DFT results

compound & symmetry & case & theory & remark & result & measured \\
\hline
Ti-Au compound TiAu$_{2}$ & I4/mmm, tetragonal & Au-site As, 1-in-18 replacement & GGA-PBEsol & - & density of states within about 0.4 eV of the Fermi level 0.704 states/eV per atom; spin polarisation near the Fermi level 4.38 %; net spin moment of the cell 1.877 μB; largest spin moment on one atom 0.283 μB & - \\
Ca2Sn2SeS3 & I4/mmm & - & r²SCAN & - & density 4.142 g/cm³; mean distance to the nearest neighbour 2.883 Å; lattice constant a 5.826 Å; lattice constant c 11.64 Å; mean distance from S to its 6 nearest neighbours 2.904 Å; mean distance from Se to its 6 nearest neighbours 2.936 Å & - \\
Al$_{10}$Pt$_{2}$WMoNb$_{2}$ & Fmm2, orthorhombic & - & MS-B86bl & doubtful: it includes the strain energy of another functional's geometry & formation energy -0.46 eV/atom & - \\
SnGeBi4Te8 & - & Sb substituting for Bi (site 1 of 2) in a sheet, 12.5% Sb & GGA-PBEsol & - & calculated widest gap near the Fermi level 0.597 eV; calculated gap between filled and empty levels 0.597 eV & - \\
KAgReBr6 & P312 & - & r²SCAN & doubtful & hole mass (harmonic mean over directions) 2.224 m_e & - \\
mercury zinc telluride (HgZn$_{2}$Te$_{3}$) & C2, monoclinic & Hg-site Ga, 1-in-4 replacement & HSE & doubtful: it includes the strain energy of another functional's geometry & substitution energy 0.63 eV & - \\
rubidium yttrium thallium iodide (RbYTl$_{2}$I$_{6}$) & R3, rhombohedral & - & PET-MAD-S 1.6 (machine-learned potential) & - & elastic constant C44 4.19 GPa; highest zone-centre vibration of the computed cell 146.0 cm⁻¹; Poisson's ratio (Hill average) 0.406; longitudinal speed of sound in a polycrystal 1.714 km/s; transverse speed of sound in a polycrystal 0.682 km/s; elastic Debye temperature 62.88 K & - \\
Nb$_{2}$CSb & R$\bar{3}$m, rhombohedral & - & HSE12s & - & density of states within about 0.2 eV of the Fermi level 0.596 states/eV per atom; mean Fermi velocity 4.849 10⁵ m/s & - \\
hafnium nitride (Hf$_{3}$N$_{4}$) & R$\bar{3}$m, rhombohedral & (11$\bar{2}$0)-oriented surface, 8.5 Å slab & optB88-vdW & - & calculated smallest direct gap 0.897 eV & bulk Hf3N4 (cubic (c-Hf3N4), I-43d): band gap 1.8 eV \\
GaB$_{3}$N$_{4}$ & P$\bar{4}$3m, cubic & - & HSE & - & calculated band gap 5.02 eV & - \\
Sc-Ru-Ni compound Sc$_{3}$Ru$_{2}$Ni & P4/mmm, tetragonal & (110)-oriented surface, 6.7 Å slab & vdW-DF3-opt2 & doubtful: it includes the strain energy of another functional's geometry & surface energy 2.11 J/m2 & - \\
magnesium hafnium indium nitride (MgHf$_{4}$InN$_{2}$) & P$\bar{6}$m2, hexagonal & (11$\bar{2}$0)-oriented surface, 8.0 Å slab & HSE & - & work function 3.33 eV & - \\
Ta-Ni-Al compound TaNiAl$_{2}$ & - & (110)-oriented film, thickness t ≈ 8 Å (ordered-cell indices) & HSE & - & density of states within about 0.2 eV of the Fermi level 0.384 states/eV per atom & - \\
Zr-Zn-Ga compound Zr$_{2}$ZnGa$_{3}$ & R$\bar{3}$m, rhombohedral & Zr-site Y, 1-in-8 replacement & MGGAC & - & density of states within about 0.4 eV of the Fermi level 0.439 states/eV per atom & - \\
Ag-Zn-In compound Ag$_{2}$ZnIn & I4/mmm, tetragonal & (100)-oriented surface, 8.3 Å slab & r²SCAN & - & surface energy 0.83 J/m2 & - \\
lanthanum yttrium antimonide (LaY$_{5}$Sb$_{6}$) & C2/m, monoclinic & - & GGA-PBEsol & - & volume 29.4 Å³/atom & - \\
Ca-La-Pd-Au compound CaLaPdAu & F$\bar{4}$3m, cubic & (110)-oriented surface, 10.2 Å slab & r2SCAN+SOC & - & density of states within about 0.2 eV of the Fermi level 0.743 states/eV per atom & - \\
CdZn2Se3 & P21/m & sheet, 1 layer & r2SCAN+D3(BJ) & - & electron affinity 3.68 eV & - \\
Ca-Sc-Zn compound CaSc$_{4}$Zn$_{5}$ & P4/mmm, tetragonal & (101)-oriented surface, 9.9 Å slab & HSE & - & density of states within about 0.2 eV of the Fermi level 0.619 states/eV per atom & - \\
hafnium tantalum boride (HfTaB$_{4}$) & P6/mmm, hexagonal & (11$\bar{2}$0)-oriented surface, 4.7 Å slab & HSE12s+SOC & - & calculated band gap 0.00 eV & - \\
barium palladium sulfide (BaPdS$_{2}$) & Cmcm, orthorhombic & (110)-oriented surface, 17.0 Å slab & mTASK & - & ionization potential 3.01 eV & - \\
Pb$_{7}$S$_{2}$Se$_{2}$Te$_{3}$ & P$\bar{1}$, triclinic & neutral Se on the Te site (site 2 of 2), 28-atom cell, μ$_{i}$ = μ$_{i}$(pure element) & SOGGA & doubtful: it includes the strain energy of another functional's geometry & formation energy -0.17 eV & - \\
InGa5Sb6 & P3m1 & neutral In-on-Ga antisite (site 1 of 5), 48-atom cell, from the pure elements & GGA-PBEsol & - & formation energy 0.17 eV & - \\
Ti-Nb-Ru compound TiNbRu$_{6}$ & P4/mmm, tetragonal & neutral Ti on the Ru site (next to 8 Ru and 4 Ti), 32-atom cell, μ$_{i}$ = μ$_{i}$(pure element) & HSE & doubtful: it includes the strain energy of another functional's geometry & formation energy -1.13 eV & - \\